Simulation summary

WC run on Ba3Pt7Sn2 (C2/m), neutral Pt vacancy (6-fold site), 36-atom cell, from the pure elements (remark: doubtful: it includes the strain energy of another functional's geometry) finished: E_form = 2.5 eV
MACE-MPA-0 (machine-learned potential) run on Fe10CoPd (C2/m) finished: formation enthalpy = 0.0 eV atom⁻¹
SevenNet-l3i5 (machine-learned potential) run on RuCo5Cu2 (Immm) finished: Debye temperature from elastic wave velocities = 423.5 K
DFT (LDA) run on Sc2GeTe (P63/mmc), antimony incorporated on the germanium sublattice, substitution level 1/8 finished: DOS within ~0.4 eV of EF = 0.331 states/eV per atom
DFT-HSE06 run on Ag2TlAlS4 (I-4), Pb substituting for Ag (site 1 of 2), 1 in 8 finished: calculated energy gap between occupied and unoccupied states = 0.000 eV
MACE-MPA-0 (machine-learned potential) run on double perovskite Ba2YOsO6 (remark: not the ground state) finished: volume = 15 Å^3/atom
DFT-r2SCAN run on Cu3Au-type VPt3(311) surface, 4.7 Å thick film finished: DOS within ~0.2 eV of EF = 0.814 states/eV per atom, spin polarization P close to the Fermi level = 34.65 %, max. atomic spin moment ms = 1.451 μB
DFT-PBEsol run on PtNi4CuAl6 (P4mm) finished: DOS within ~0.4 eV of EF = 0.348 states/eV per atom
DFT-r2SCAN run on YbAu2 (I4/mmm), (110) surface, 10.3 Å film finished: work function φ = 3.5 eV
rVV10 run on Sn3PtS5Te3 (Cm), neutral sulfur vacancy defect (site 5 of 5), periodic cell with 24 atoms finished: average outward relaxation of the first-neighbor shell around the defect = 0.023 angstrom, maximum change in position of a host atom = 1.550 angstrom
DFT-HSE06 run on Sc2SiSe (Cmcm) finished: calculated band-gap energy = 0.0 eV
MACE-MPA-0 (machine-learned potential) run on PbSn5Se6 (C2/m) finished: formation enthalpy = -0.5 eV atom⁻¹
DFT-HSE06 run on BaNi2Si (P63/mmc), (10-10) surface, 13.9 Å film finished: DOS within ~0.2 eV of EF = 0.575 states/eV per atom
DFT-r2SCAN run on TaMn4Al3(110) surface (P4/mmm), 6.3 Å thick film (remark: doubtful) finished: DOS within ~0.2 eV of EF = 0.610 states/eV per atom, spin polarization P close to the Fermi level = -42.78 %
DFT-HSE06 run on ScF3 (Pm-3m), H substituting for F, 1 in 24 finished: calculated max. energy gap near EF = 6.000 eV, calculated energy gap between occupied and unoccupied states = 6.000 eV
DFT-HSE06 run on niobium hemicarbide (Nb2C) (P-3m1), yttrium incorporated on the niobium sublattice, substitution level 1/18 finished: DOS within ~0.4 eV of EF = 0.352 states/eV per atom